First-principles data

1. amorphous In-Ga-Zn oxide (In:Ga:Zn = 4:2:3), In atom (bonded to 6 O; to 5 O without the defect; 2.75 Å from the defect) at interstitial H (charge -1; as a hydroxyl; nearest metals Zn at 2.5 Å, In at 2.7 Å, In at 2.7 Å, In at 2.9 Å and Ga at 3.1 Å): r2SCAN (remark: such values missed their lab check, which had only other elements; a learned potential made the glass; it may ionize in a larger cell; metals trap two of the electrons, and in HSE06 such forms are almost never as stable as charge +1) quadrupole coupling C_Q of ¹¹⁵In 195 MHz, field-gradient asymmetry η 0.51
2. CHC adsorbed on the Ni(111) surface: RPBE//rev-vdW-DF2 (remark: the same calculation in rev-vdW-DF2 missed its lab check) formation energy (against CH4(g) and H2(g)) 3.31 eV
3. Al (space group Fm-3m, No. 225), pair of substitutional manganese (replacing aluminum) and interstitial hydrogen atoms, cell with 108 lattice sites, defect–defect distance 1.70 Å, 4 bridging host atoms, H 5-fold coordinated to Al: RPBE on rescaled r2SCAN geometries (remark: not checked against measurements; takes r2SCAN's k-mesh correction, which is too large for this functional; the functionals find different magnetic states; may not be converged with the k-mesh) binding energy (positive if they attract) 0.098 eV
4. fluorinated (-111) facet of m-ZrO2 carrying 18.0 F per square nanometre, reaction Zr* + 4 F* + 3 HBr(g) → Zr vacancy + ZrFBr3(g) + 3 HF(g) at a top Zr atom (originally bonded to already come out onto the surface, 6.4 Å from its site, and has 6 F), with surface reconstruction, 1.33 nm² surface cell: ωB97M-V//r2SCAN+rVV10 (remark: r2SCAN+rVV10 missed its lab check on which materials etch; the surface has many rebuilt forms, and lower ones may exist; the surface is metastable, as it has a lower form) overall reaction energy per atom removed 3.18 eV
5. wurtzite AlN with Ca on 8.33% of the cation sites and Ti on 8.33% of the cation sites, (0001) film at -2% biaxial strain, one quasi-random Al40Ca4Ti4N48 cell: r2SCAN (remark: the same calculation in r2SCAN+rVV10 missed its lab check) optical permittivity perpendicular to c 4.67, optical permittivity along c 4.97
6. 4H-Ag (space group P63/mmc), averaged over orientations, single crystal with fully diffuse surfaces: PBEsol + a Boltzmann size-effect model (remark: not checked against measurements) square-wire resistivity at 295 K (5 nm wide) 18.2 μΩ cm, square-wire resistivity at 295 K (10 nm wide) 10.1 μΩ cm, square-wire resistivity at 295 K (20 nm wide) 5.95 μΩ cm, square-wire resistivity at 295 K (50 nm wide) 3.41 μΩ cm
7. amorphous Al2O3 with 7.2 OH per nm², reaction O-H* + Mo(NtBu)2(NMe2)2 → O-Mo(NtBu)2(NMe2)* + HNMe2 (Mo(NtBu)2(NMe2)2 = bis(tert-butylimido)bis(dimethylamido)molybdenum) at a full inhibitor layer of (dimethylamino)trimethylsilane (bound by SiMe3(NMe2) + H* → SiC3H9* + C2H7N; 2.7 per nm²), less one molecule per cell,, 1.11 nm² cell, gas at 10 Pa: transition-state theory on rev-vdW-DF2//r2SCAN+rVV10 (remark: not checked against measurements; from a constrained structure, not a true saddle; one patch of a glass that a learned potential made; the slab has a lower form; the true top may be higher; with estimated vibrations) log10 of the reaction probability per collision (250 °C) -10.6
8. the reaction Al(acac)Cl2* → AlCl2* + acac* on Al/Rh-terminated RhAl(110), acac: acetylacetonate: RPBE//rev-vdW-DF2 (remark: DFT didn't follow the whole path) energy of the transition state relative to the gas-phase reactant 1.48 eV
9. antiferroelectric PbZrO3, Be dopant on a Pb site (Be_{Pb}), at the 4g position with 4 O nearest neighbors at 2.50 Å on average, using the elemental phases as reservoirs: r2SCAN with HSE06 band edges (remark: a lower state may be missing; not checked against measurements) formation energy with Fermi level in mid gap -1.97 eV, most stable charge with Fermi level in mid gap 0.00 e
10. an isolated pair of neutral He and Ti atoms, lowest electronic state found, spin-unrestricted: scalar-relativistic PBE0 (remark: unlike r2SCAN's) net number of unpaired spins (0.3 Å apart) 2, net number of unpaired spins (0.35 Å apart) 2, net number of unpaired spins (1.1 Å apart) 2, net number of unpaired spins (1.2 Å apart) 2
11. NiSi (space group Pnma, No. 62), vacancy-mediated migration of Mg, substitutional on the Si site, paired with a Si vacancy, b < a < c setting: r2SCAN (remark: not checked against measurements; an upper bound; activation energies built on it missed their lab check) migration barrier (along [010]) 1.45 eV, upper bound on the migration barrier (in all three dimensions) 1.74 eV, top of the highest hop in which the guest moves (above the lowest guest-vacancy pair) 0.31 eV
12. amorphous Si3N4 with 4.3 F and 4.3 NH per nm², reaction F* + Hf(NMe2)4 → NMe2* + HfF(NMe2)3 (Hf(NMe2)4 = tetrakis(dimethylamido)hafnium), 1.16 nm² cell: r2SCAN+rVV10 (remark: this method missed its lab check on barriers; its edge-sharing tetrahedra may be unusually reactive; one patch of a glass that a learned potential made; the slab has a lower form) activation barrier (from the adsorbed state) 1.04 eV, transition-state energy (relative to the separated reactants) -0.35 eV
13. O_N in the TiN(001)/a-Al2O3/TiN(001) stack, electrode termination layer at interface 1, bonded to 1 Al and 5 Ti atoms, sheet density 8.6×10¹³/cm²: LAK (remark: one site in one model; includes a wider rearrangement of the stack; not checked against measurements) formation energy at the electrode's Fermi level (against O2 molecules and N2 molecules) -1.82 eV
14. underdense amorphous InGaZnO4 of density 5.24 g/cm³, In atom (neighbours O at 2.06, 2.13, 2.18, 2.19, 2.26 and 2.46 Å; nearest metal Zn at 2.97 Å; 5.59 Å from the defect) at an O vacancy (charge +1; the missing O was bonded to 2 In and 1 Ga; nearest metals In at 1.9 Å, In at 2.0 Å, Ga at 2.1 Å, Ga at 2.9 Å and In at 3.5 Å): HSE06 on r2SCAN geometries (remark: a learned potential made the glass; this form is never the stable one in HSE06) net s spin on the atom (in its PAW sphere) 0.003 electrons, net p spin on the atom (in its PAW sphere) 0.002 electrons, net d spin on the atom (in its PAW sphere) 0.001 electrons
15. aqueous oxidation of the Si-Si bond of SiH(GeH3)(SiH3)-SiH3 (a cluster model of SiGe) by HO2⁻, reactants plus 3 explicit H2O, etchant conc. 1 M, multistep oxidative route: ωB97M-V/SMD//B3LYP-D4 (remark: this method missed its lab check) gas-phase electronic part of the Gibbs energy barrier at 25 °C -96.4 kJ/mol, continuum solvation part of the Gibbs energy barrier at 25 °C 87.5 kJ/mol, zero-point part of the Gibbs energy barrier at 25 °C 4.8 kJ/mol, thermal enthalpy part of the Gibbs energy barrier at 25 °C 1.1 kJ/mol, entropic (-TΔS) part of the Gibbs energy barrier at 25 °C 51.0 kJ/mol
16. an isolated pair of neutral Cl and W atoms, lowest electronic state found, relative to the separate atoms: scalar-relativistic ωB97M-V (remark: not checked against measurements) interaction energy (0.7 Å apart) 555.4 eV, interaction energy (0.8 Å apart) 339.4 eV, interaction energy (0.9 Å apart) 209.6 eV